Ba on the Ca site (BaCa) in CaTaAs2 (space group R-3m, #166) (1 in 7) was studied in r²SCAN, where its substitution energy equals 0.8 eV.
Br on the Te site (BrTe) in La4SbAs2Te (space group P2/m, #10) (1 in 4) was studied in r²SCAN, where its substitution energy equals 0.0 eV.
Ta on the Mo site (TaMo) in beta-molybdenum digermanide (space group I4/mmm, #139) (1 in 9) was studied in PET-MAD-S 1.6 (machine-learned potential), where its substitution energy equals 0.2 eV.
Ca on the Mg site (CaMg) in MgNiIn5 (space group P4/mmm, #123) (1 in 4) was studied in r²SCAN, where its substitution energy equals -1.6 eV.
Within HSE, As substituting for O (site 1 of 4) in CdZn3O4 (space group P21) (1 in 16) (remark: doubtful: it includes the strain energy of another functional's geometry) is found to have a substitution energy of 5.4 eV.
Within vdW-DF-C09, Zr on the La site (ZrLa) in LaRh2Cu4 (space group I4/mmm, #139) (1 in 4) (remark: doubtful: it includes the strain energy of another functional's geometry) is found to have a substitution energy of 0.6 eV.
Within HSE, Co on the Ni site (CoNi) (4-fold site) in Ca2Ni3GaSi4 (space group C222, #21) (1 in 9) is found to have a substitution energy of 1.1 eV.
Co substituting for V (site 1 of 2) in V2O3 (space group Ia-3) (1 in 16) was studied in r2SCAN+rVV10 (remark: doubtful: it includes the strain energy of another functional's geometry), where its substitution energy equals 2.9 eV.
Within r2SCAN+D3(BJ), Cd on the In site (CdIn) (site 2 of 3) in In3Ga2Al3As8 (space group P222, #16) (1 in 6) is found to have a substitution energy of 1.0 eV.
Within r2SCAN+SOC, Rb substituting for K in KCdCO3F (space group P-6c2) (1 in 6) is found to have a substitution energy of 0.1 eV.
Cd on the Hg site (CdHg) in Ag2HgSnSe2Te2 (space group Fmm2, #42) (1 in 4) was studied in r2SCAN+rVV10 (remark: doubtful: it includes the strain energy of another functional's geometry), where its substitution energy equals -0.8 eV.
Si on the Ga site (SiGa) (site 3 of 7) in Ga7PAs5Sb (space group P1, #1) (1 in 14) was studied in GGA-PBEsol (remark: doubtful), where its substitution energy equals 1.1 eV.
Within r²SCAN, Si on the Al site (SiAl) in NaMg2AlS4 (space group I-42m, #121) (1 in 8) is found to have a substitution energy of 3.6 eV.
Within r²SCAN, Sn on the Al site (SnAl) in HfRhAl (space group Pnma, #62) (1 in 8) is found to have a substitution energy of 0.9 eV.
Within LDA, Ca substituting for Mg in MgMo3S4 (space group P-1) (1 in 4) (remark: doubtful: it includes the strain energy of another functional's geometry) is found to have a substitution energy of -1.5 eV.
N on the O site (NO) in Y3ScO (space group R-3m, #166) (1 in 7) was studied in HSE, where its substitution energy equals 2.6 eV.
Al on the Zn site (AlZn) in Cd3ZnSSe3 (space group Amm2, #38) (1 in 4) was studied in r²SCAN, where its substitution energy equals 0.6 eV.
F on the O site (F_O) (next to 4 V) in V2Si2O7 (space group Fd-3m, #227) (1 in 28) was studied in HSE (remark: doubtful: the run may have ended in a false, metastable or unconverged electronic or spin state), where its substitution energy equals 1.7 eV.
Within LDA, Fe on the Pd site (FePd) (site 1 of 5) in NbPd14Ag (space group P4/mmm, #123) (1 in 28) (remark: doubtful: it includes the strain energy of another functional's geometry) is found to have a substitution energy of -0.1 eV.
Within LDA, H on the O site (HO) (site 4 of 4) in BaPbZr2O6 (space group Cm, #8) (1 in 18) (remark: doubtful: it includes the strain energy of another functional's geometry) is found to have a substitution energy of 5.3 eV.
Within TM, Ga on the Se site (GaSe) (site 1 of 2) in selenium disulphide (SeS2) (space group P1, #1) (1 in 12) (remark: doubtful: it includes the strain energy of another functional's geometry) is found to have a substitution energy of 0.3 eV.
Au substituting for Bi in MgBi2O6 (space group P42/mnm) (1 in 8) was studied in r²SCAN, where its substitution energy equals 3.9 eV.
Cu on the Cd site (CuCd) in Cs2CdS2 (space group Ibam, #72) (1 in 6) was studied in r²SCAN, where its substitution energy equals 1.7 eV.
Within PET-MAD-S 1.6 (machine-learned potential), Cu on the Au site (CuAu) in Ba2Pd4AuGe3 (space group P-4m2, #115) (1 in 4) is found to have a substitution energy of 0.2 eV.